DFT results

Within r²SCAN, Cd4Se3Te in R3m is found to have a lattice constant a of 4.419 Å, a unit cell dimension c of 43.28 Å, a density ρ of 5.542 g/cm³ and a ⟨d_NN⟩ of 2.678 Å.

triclinic F6GeMn in P-1, triclinic was studied in HSE, where its G_H equals 23.15 GPa, its aggregate Young's modulus Y (VRH) equals 49.10 GPa, its highest zone-center phonon frequency of the computed cell equals 659.2 cm⁻¹, its maximum spin magnetic moment on a single atom equals 4.492 Bohr magnetons, its Poisson's ratio (Hill) equals 0.061 and its longitudinal acoustic velocity (polycrystalline average) equals 3.701 km/s.

In6GaBi in P4/mmm was studied in GGA-PBEsol, where its DOS near E_F (about ±0.2 eV) equals 0.465 states/eV per atom.

Within GGA-PBEsol, triclinic As3B4GaPSb in P1, triclinic (+2% biaxial strain in the (100) plane) is found to have a mean atomic volume of 16.0 Å^3/atom.